DFT results

HSE06 gives Zn replacing Zr in monoclinic zirconium(IV) oxide (charge -2) a Zn self-force constant along the softest principal axis of 4.7 eV/Å², an on-site force constant of Zn along the intermediate principal axis of 6.9 eV/Å² and an on-site force constant of Zn along the stiffest direction of 9.0 eV/Å².
r2SCAN+rVV10 predicts that a polar o-phase (Pca21) HfO2 (101) film with 8 layers of metal ions and vacuum on both sides (polar axis c, at -3% biaxial strain, bare, faces named by its polarization as cut) (remark: not checked against measurements; the film left that phase as it relaxed, and what it became depends on the search) has an effective coordination number (ECoN) of cation layer 7 from the positive polar face of 6.3 and an effective coordination number (ECoN) of cation layer 8 from the positive polar face of 4.6.
optB88-vdW//rev-vdW-DF2 predicts that Ru(tmm)(CO)3 adsorbed on Ru(10-11) (tmm: trimethylenemethane) (remark: the same calculation in rev-vdW-DF2 missed its lab check on binding energies) has a harmonic free energy of adsorption at 10 Pa and 200 °C of -2.60 eV, a harmonic free energy of adsorption at 10 Pa and 300 °C of -2.29 eV and a harmonic free energy of adsorption at 10 Pa and 400 °C of -1.98 eV.
RPBE predicts that Mn replacing Co in B20 cobalt monosilicide (remark: not checked against measurements) has a minimum principal component of the elastic dipole tensor (positive = expansive) of 1.9 eV, a P2, elastic dipole tensor eigenvalue with P1 ≤ P2 ≤ P3 (positive for expansion) of 2.8 eV and a highest principal component of the elastic dipole tensor, P_max (positive for expansion of the host) of 2.8 eV.
PBEsol predicts that Hf0.5Zr0.5O2 (polar orthorhombic Pca2₁) doped with Tm on 18.8% of the cation sublattice and charge-balanced by vacancies on 4.69% of O sites (stress-free, one quasi-random Hf13Zr13Tm6O61 cell, single domain, axis 1 the long one and 3 along the polarization as counted from fluorite) (remark: not checked against measurements; the polar phase is strongly distorted) has a piezoelectric tensor component e33 of -0.43 C/m2, a piezoelectric tensor component e31 of 0.30 C/m2, a piezoelectric tensor component e32 of -0.60 C/m2, a piezoelectric tensor component e15 of 0.22 C/m2 and a piezoelectric tensor component e24 of 0.83 C/m2.
CCSD(T)//ωB97X-D3(BJ) predicts that the SiFI2⁻ + F dissociation channel of electron attachment to an isolated SiF2I2 molecule (remark: not checked against measurements) has a thermochemical reaction threshold ΔE(0 K) of 3.38 eV.
harmonic transition-state theory on RPBE//rev-vdW-DF2 gives Co(tmeda)Cl2* + AlH3* → Co(tmeda)Cl* + AlH3Cl* on the Al/Co-terminated CoAl(110) surface (tmeda: tetramethylethylenediamine) (remark: only an estimate, as no saddle converged; further bonds break past the saddle) a log10 of the reverse reaction rate per site in s⁻¹ at unit coverages and 300 °C of 3.6.
transition-state theory with Eckart tunneling on r2SCAN-D4//ωB97X-D3(BJ) predicts that the gas-phase protolysis Mo(CH2CHCH2)Cp(CO)2 + CH3OH → Mo(CH3O)Cp(CO)2 + CH3CHCH2 (remark: the same calculation in ωB97M-V missed its lab check on rates; part of the path wasn't followed, so the barrier may be higher) has a log10(k∞/cm³ molecule⁻¹ s⁻¹) at 100 °C of -23.4, a log10(k∞/cm³ molecule⁻¹ s⁻¹) at 200 °C of -21.5, a log10(k∞/cm³ molecule⁻¹ s⁻¹) at 300 °C of -20.3 and a log10(k∞/cm³ molecule⁻¹ s⁻¹) at 400 °C of -19.4.
transition-state theory on optB88-vdW//r2SCAN+rVV10 gives the reaction HfCl4 → HfCl4* (between the inhibitors) at a full inhibitor layer of butanal (bound by butanal → C4H7O* + ½ H2; 5.6 per nm²), less one molecule per cell, on clean TiN (100) facet (1.78 nm² cell, gas at 10 Pa) (remark: not checked against measurements; from a constrained structure, not a true saddle; the top may be a constrained point on the way into the layer; with estimated vibrations) a log10 of the net rate per site in s⁻¹ at 150 °C, ignoring competing reactions of 2.6, a log10 of the net rate per site in s⁻¹ at 250 °C, ignoring competing reactions of 1.9 and a log10 of the net rate per site in s⁻¹ at 350 °C, ignoring competing reactions of 0.9.
harmonic transition-state theory on optB88-vdW//rev-vdW-DF2 predicts that the surface reaction MoO2Cl2* + H* ⟶ MoO2Cl* + HCl* on the Mo(111) slab (remark: the same calculation in rev-vdW-DF2 missed its lab check on barriers; probably too high; only an estimate, as no saddle converged; a reactant or product has no intact minimum) has a log10 of the forward reaction rate per site in s⁻¹ at unit coverages and 200 °C of -13.0, a log10 of the forward reaction rate per site in s⁻¹ at unit coverages and 300 °C of -8.0 and a log10 of the forward reaction rate per site in s⁻¹ at unit coverages and 400 °C of -4.5.
r2SCAN with spin–orbit coupling gives Y3Ge5 (Fdd2) (r2SCAN structure, axes a < c < b) an average Fermi velocity of 4.47 ×10⁵ m/s.
ωB97M-V/SMD//B3LYP-D4 gives the aqueous cleavage of the Si-Ge bond of SiH(OH)2-GeH3 (a cluster model of SiGe) by OH⁻ (3 further explicit waters, etchant at 1 mol/L, associative path) (remark: this method missed its lab check; the change with temperature is unreliable; ωB97M-V's barriers for Ge and SiGe are far above those from measured etch rates) a Gibbs energy of activation at 80 °C taken as the largest increase from the reactants or any preceding minimum of 46.6 kJ/mol and a log10 of the pseudo-first-order Eyring rate constant per bond in s⁻¹ at 80 °C and 1 mol/L etchant of 6.0.
rev-vdW-DF2 predicts that solid-state Ni(C5H5)2 (molecular crystal, space group P21/c, 2 formula units per primitive cell, an ordered model of a disordered crystal) (remark: this method missed its lab check on differences between like compounds; melting and decomposition are ignored; this method overstates metal-organics' vapor pressures, on average over tenfold; this functional's sublimation energies depend on the pseudopotentials) has a log10 of the vapor pressure in Pa at 0 °C of -0.4, a log10 of the vapor pressure in Pa at 25 °C of 0.8, a log10 of the vapor pressure in Pa at 50 °C of 1.9, a log10 of the vapor pressure in Pa at 100 °C of 3.5 and a sublimation temperature at 1 Torr vapor pressure of 330 K.
r2SCAN with HSE06 band edges gives the Al interstitial in zinc-blende GeSi (with the pure elements as reservoirs) (remark: a lower state may be missing; not checked against measurements) a formation energy for EF in the middle of the band gap of 2.99 eV and a preferred defect charge q with the electron chemical potential at mid-gap of 1 e.
PBEsol (partly with r2SCAN force constants) + T-matrix predicts that the Co interstitial in diamond (carbon) (charge -1) (remark: not checked against measurements; from a small supercell, whose images affect the defect strongly) has a ν_res for phonon scattering of 5.7 THz.
r2SCAN+rVV10 gives the reaction Ru(tmm)(CO)3 → C7H5O3Ru* + H* (by C-H scission; Ru(tmm)(CO)3 = tricarbonyl(trimethylenemethane)ruthenium) at a full inhibitor layer of butanethiol (bound by BuSH → C4H9S* + ½ H2; 5.4 per nm²), less one molecule per cell, on bare Pt(111) (1.67 nm² cell) (remark: not checked against measurements) an energy of the adsorbed products relative to the separated reactants of 0.38 eV.
rev-vdW-DF2 gives the decomposition of adsorbed Ir(hfac)(CO)2 to adsorbed Ir(CO)2 and adsorbed hexafluoroacetylacetonate on Ir(111) (hfac: hexafluoroacetylacetonate) (remark: this method missed its lab check; DFT didn't follow the whole path) an ETS − EIS, with the adsorbed reactant as initial state of 0.85 eV and a saddle-point energy with respect to the gaseous reactant of -2.00 eV.
HSE06 (partly with r2SCAN force constants) + T-matrix and Boltzmann transport predicts that Er replacing Zn in rhombohedral IGZO (R3m) (ordered model, charge +1, no free-carrier scattering, 1e20 defects/cm³) (remark: the same calculation in r2SCAN missed its lab check on dopants that give free carriers; the defect's scattering is probably a little low; the real, disordered material conducts heat much less well) has an avg. phonon-defect scattering rate (ΔIFC only, f = 0.5 THz) of 0.021 ns⁻¹, an avg. phonon-defect scattering rate (ΔIFC only, f = 1 THz) of 0.27 ns⁻¹, an avg. phonon-defect scattering rate (ΔIFC only, f = 1.5 THz) of 1.8 ns⁻¹, an avg. phonon-defect scattering rate (ΔIFC only, f = 2 THz) of 4.5 ns⁻¹, an avg. phonon-defect scattering rate (ΔIFC only, f = 3 THz) of 43 ns⁻¹ and an avg. phonon-defect scattering rate (ΔIFC only, f = 4 THz) of 16 ns⁻¹.
r²SCAN gives P substituting for Al at the Σ5 (310)[001] symmetric tilt grain boundary in RuAl with the CsCl structure (substituting for Al 2.0 Å from the boundary plane, one solute atom per 0.84 nm²) (remark: not checked against measurements) an energy of the segregated solute minus that of the solute on a substitutional site in bulk RuAl of -0.19 eV.
rev-vdW-DF2 gives h-BN (monolayer, free-standing), defect: Y_N (remark: the conduction band edge is a weakly bound state; such values missed their lab check) a transition level ε(+2/+1) measured down from the CBM of 5.50 eV.
r2SCAN (VASP) gives interstitial O atom at a coherent twin interface on the (111) plane of cubic elemental silicon (Fd-3m) (charge 0) a QTAIM charge of O at the energetically most favorable site in the fault of -1.7 e, a closest oxygen–silicon contact at the energetically preferred site inside the fault of 1.609 Å, a QTAIM charge of O at a site remote from the fault of -1.7 e, a smallest oxygen–silicon separation well away from the fault of 1.609 Å and a relaxation volume far from the fault of 12.5 Å³.
r²SCAN gives near-interface O vacancy in SiO2/GaN(1-100) (2.2 Å into the amorphous SiO2 from interface 2, at a site bonded to 2 Si) (remark: one site in one model; the same calculation in HSE06 missed its lab check) a +2/0 CTL relative to the GaN VBM of 0.41 eV.
BEEF-vdW on rev-vdW-DF2 geometries predicts that an ordered monolayer of the phosphonic acid C11H23O3P (R-PO(OH)2 → RPO3H* + H*, R = undec-10-enyl, H* on a surface anion) on unfunctionalized Cu2O(111) (remark: not checked against measurements; a non-stoichiometric surface may be more stable; a small difference, which magnifies errors; at one density or more, not every molecule is bonded to the surface; at one density or more, protons moved, so the layer isn't quite the equation's product; at one density or more, includes a rearrangement of the surface) has a ΔE_rxn per additional molecule for a coverage change from 3.23 to 4.84 nm⁻² (exothermic if negative) of -0.9 eV.
ωB97X-D3(BJ) gives the gas-phase NbI5···AlH3 adduct formed prior to ligand exchange to NbHI4 and AlH2I (singlet) an aluminum–iodine distance for the bond that the reaction forms of 2.76 Å and a Mayer bond order for the aluminum–iodine bond established in the course of the reaction of 0.44.